Calculated properties

Crystal	Case	Method	Remark	Result
4H polytype of SiC (P6₃mc) with indium substituted for 2.78% of its carbon atoms (1.3×10²¹ dopants per cm³)	periodically repeated neutral dopants, h site coordinated by 4 Si, r2SCAN lattice constants of the pristine host, site symmetry 3m, no SOC	HSE06 on r2SCAN geometries	not checked against measurements; another form is close in energy, and other methods may prefer it	shift of the valence band maximum on doping, referenced to the host atomic cores -0.186 eV; spectral weight retained by the valence band edge 80 %; atom-projected weight of In at the valence band edge E<sub>V</sub> 0.7 %; minority-spin VBM minus majority-spin VBM 0.013 eV; host-core-aligned shift of the conduction band minimum (CBM) with doping 0.004 eV; remaining spectral weight at the bottom of the conduction band 89 %
aluminum-doped β-Ga<sub>2</sub>O<sub>3</sub> (C2/m) at a doping level of 9.5×10²⁰ cm⁻³ (2.5% of the gallium sites)	ordered neutral dopants, site CN = 6 (O neighbors), undoped-host lattice (r2SCAN), site sym. m, w/o SOC	r2SCAN meta-GGA	not checked against measurements; another form is close in energy, and other methods may prefer it	shift of the valence band maximum on doping, referenced to the host atomic cores 0.011 eV; spectral weight retained by the valence band edge 99 %; atom-projected weight of Al at the valence band edge E<sub>V</sub> 0.0 %; host-core-aligned shift of the conduction band minimum (CBM) with doping 0.026 eV; remaining spectral weight at the bottom of the conduction band 100 %; Al share of the CB edge 0.6 %
InAs:Si (F-43m, N_Si = 5.6×10²⁰ cm⁻³, 3.12% of In sites)	periodic dopant array, charge state q = 0, cell fixed to the undoped r2SCAN+rVV10 lattice, no SOC	LAK on r2SCAN geometries	not checked against measurements	shift of the valence band maximum on doping, referenced to the host atomic cores -0.052 eV; spectral weight retained by the valence band edge 97 %; atom-projected weight of Si at the valence band edge E<sub>V</sub> 0.3 %; host-core-aligned shift of the conduction band minimum (CBM) with doping -0.134 eV; remaining spectral weight at the bottom of the conduction band 94 %; Si share of the CB edge 2.6 %
4H-SiC:As (P63mc, 1.56% of Si sites, [As] = 7.6×10²⁰ cm⁻³)	periodic supercell, dopant charge state q = 0, k site next to 4 C, undoped r2SCAN cell parameters, site point group 3m, SOC not included	r2SCAN meta-GGA	not checked against measurements; another form is close in energy, and other methods may prefer it	shift of the valence band maximum on doping, referenced to the host atomic cores -0.024 eV; spectral weight retained by the valence band edge 99 %; atom-projected weight of As at the valence band edge E<sub>V</sub> 0.2 %; host-core-aligned shift of the conduction band minimum (CBM) with doping -0.054 eV; remaining spectral weight at the bottom of the conduction band 89 %; As share of the CB edge 3.3 %
Si<sub>3</sub>Ge (P-4m2) with a substitutional As concentration of 1.9×10²⁰/cm³ (1.56% of Ge lattice sites)	ordered alloy, periodically repeated neutral dopants, lattice constants fixed at the undoped r2SCAN values, no SOC	TASK on r2SCAN geometries	not checked against measurements	shift of the valence band maximum on doping, referenced to the host atomic cores -0.012 eV; spectral weight retained by the valence band edge 99 %; atom-projected weight of As at the valence band edge E<sub>V</sub> 0.3 %; host-core-aligned shift of the conduction band minimum (CBM) with doping -0.055 eV; remaining spectral weight at the bottom of the conduction band 97 %; As share of the CB edge 2.0 %
Si (Fd-3m) with Pb on 3.12% of the Si sites (1.5×10²¹ cm⁻³)	periodic array of neutral dopants, at the undoped r2SCAN lattice, no spin-orbit coupling	r2SCAN meta-GGA	not checked against measurements	shift of the valence band maximum on doping, referenced to the host atomic cores 0.111 eV; spectral weight retained by the valence band edge 91 %; atom-projected weight of Pb at the valence band edge E<sub>V</sub> 8.9 %; host-core-aligned shift of the conduction band minimum (CBM) with doping -0.010 eV; remaining spectral weight at the bottom of the conduction band 95 %; Pb share of the CB edge 5.7 %
2H-WS2 (P63/mmc) with Br on 6.25% of the S sites (2.3×10²¹ cm⁻³)	bulk layered crystal, periodic array of neutral dopants, at the undoped r2SCAN+rVV10 lattice, no spin-orbit coupling	LAK on r2SCAN+rVV10 geometries	not checked against measurements	shift of the valence band maximum on doping, referenced to the host atomic cores -0.060 eV; spectral weight retained by the valence band edge 97 %; atom-projected weight of Br at the valence band edge E<sub>V</sub> 0.4 %; host-core-aligned shift of the conduction band minimum (CBM) with doping -0.247 eV; remaining spectral weight at the bottom of the conduction band 83 %; Br share of the CB edge 4.7 %
Zn-doped GaN (P63mc, 1.39% of Ga sites substituted, 6.1×10²⁰ cm⁻³)	periodic dopants in charge state q = 0, undoped lattice parameters from r2SCAN, w/o SOC	r2SCAN meta-GGA	not checked against measurements	shift of the valence band maximum on doping, referenced to the host atomic cores 0.096 eV; spectral weight retained by the valence band edge 80 %; atom-projected weight of Zn at the valence band edge E<sub>V</sub> 4.2 %; host-core-aligned shift of the conduction band minimum (CBM) with doping 0.035 eV; remaining spectral weight at the bottom of the conduction band 100 %; Zn share of the CB edge 0.4 %
Sn-doped β-Ga<sub>2</sub>O<sub>3</sub> (C2/m, 4.17% of Ga sites substituted, 1.6×10²¹ cm⁻³)	ordered neutral dopants, site CN = 6 (O neighbors), undoped-host lattice (r2SCAN), site sym. m, w/o SOC	LAK on r2SCAN geometries	not checked against measurements	shift of the valence band maximum on doping, referenced to the host atomic cores -0.064 eV; spectral weight retained by the valence band edge 96 %; atom-projected weight of Sn at the valence band edge E<sub>V</sub> 0.0 %; host-core-aligned shift of the conduction band minimum (CBM) with doping -0.135 eV; remaining spectral weight at the bottom of the conduction band 99 %; Sn share of the CB edge 5.1 %
InP:Si (F-43m, N_Si = 6.1×10²⁰ cm⁻³, 3.12% of In sites)	periodic dopant array, charge state q = 0, cell fixed to the undoped r2SCAN+rVV10 lattice, no SOC	r2SCAN meta-GGA	not checked against measurements	shift of the valence band maximum on doping, referenced to the host atomic cores -0.060 eV; spectral weight retained by the valence band edge 96 %; atom-projected weight of Si at the valence band edge E<sub>V</sub> 0.3 %; host-core-aligned shift of the conduction band minimum (CBM) with doping -0.131 eV; remaining spectral weight at the bottom of the conduction band 91 %; Si share of the CB edge 2.8 %
3C-SiC:As (F-43m, [As] = 1.8×10²¹ cm⁻³, 3.7% of Si sites)	periodic dopants in charge state q = 0, undoped lattice parameters from r2SCAN, w/o SOC	LAK on r2SCAN geometries	not checked against measurements	shift of the valence band maximum on doping, referenced to the host atomic cores -0.062 eV; spectral weight retained by the valence band edge 99 %; atom-projected weight of As at the valence band edge E<sub>V</sub> 0.6 %; host-core-aligned shift of the conduction band minimum (CBM) with doping -0.114 eV; remaining spectral weight at the bottom of the conduction band 100 %; As share of the CB edge 4.8 %
Si-doped ZnO (P63mc, 2.08% of Zn sites substituted, 8.8×10²⁰ cm⁻³)	periodic dopants in charge state q = 0, undoped lattice parameters from r2SCAN, w/o SOC	r2SCAN meta-GGA	not checked against measurements	shift of the valence band maximum on doping, referenced to the host atomic cores -0.023 eV; spectral weight retained by the valence band edge 85 %; atom-projected weight of Si at the valence band edge E<sub>V</sub> 0.0 %; host-core-aligned shift of the conduction band minimum (CBM) with doping -0.089 eV; remaining spectral weight at the bottom of the conduction band 98 %; Si share of the CB edge 0.7 %
2H-MoSe2 (P63/mmc) with V on 2% of the Mo sites (3.2×10²⁰ cm⁻³)	bulk layered crystal, periodic array of neutral dopants, at the undoped r2SCAN+rVV10 lattice, no spin-orbit coupling	LAK on r2SCAN+rVV10 geometries	not checked against measurements	shift of the valence band maximum on doping, referenced to the host atomic cores 0.050 eV; spectral weight retained by the valence band edge 95 %; atom-projected weight of V at the valence band edge E<sub>V</sub> 4.3 %; host-core-aligned shift of the conduction band minimum (CBM) with doping 0.020 eV; remaining spectral weight at the bottom of the conduction band 99 %; V share of the CB edge 0.7 %
ZnO (P63mc) with S on 2.78% of the O sites (1.2×10²¹ cm⁻³)	periodic array of neutral dopants, at the undoped r2SCAN lattice, no spin-orbit coupling	LAK on r2SCAN geometries	not checked against measurements	shift of the valence band maximum on doping, referenced to the host atomic cores 0.087 eV; spectral weight retained by the valence band edge 83 %; atom-projected weight of S at the valence band edge E<sub>V</sub> 7.1 %; host-core-aligned shift of the conduction band minimum (CBM) with doping 0.103 eV; remaining spectral weight at the bottom of the conduction band 97 %; S share of the CB edge 1.3 %
InP:Be (F-43m, N_Be = 3.1×10²⁰ cm⁻³, 1.56% of In sites)	periodic dopant array, charge state q = 0, cell fixed to the undoped r2SCAN+rVV10 lattice, no SOC	LAK on r2SCAN geometries	not checked against measurements	shift of the valence band maximum on doping, referenced to the host atomic cores 0.025 eV; spectral weight retained by the valence band edge 98 %; atom-projected weight of Be at the valence band edge E<sub>V</sub> 0.2 %; host-core-aligned shift of the conduction band minimum (CBM) with doping 0.020 eV; remaining spectral weight at the bottom of the conduction band 100 %; Be share of the CB edge 0.3 %
2H-MoS<sub>2</sub> (P63/mmc) with 12.5% of the Mo atoms replaced by V (2.3×10²¹ cm⁻³)	ordered uncharged dopants in a bulk layered crystal, r2SCAN+rVV10-optimized lattice of the undoped material, spin-orbit effects ignored	TASK on r2SCAN+rVV10 geometries	not checked against measurements	shift of the valence band maximum on doping, referenced to the host atomic cores 0.272 eV; spectral weight retained by the valence band edge 90 %; atom-projected weight of V at the valence band edge E<sub>V</sub> 22 %; host-core-aligned shift of the conduction band minimum (CBM) with doping 0.101 eV; remaining spectral weight at the bottom of the conduction band 94 %; V share of the CB edge 12 %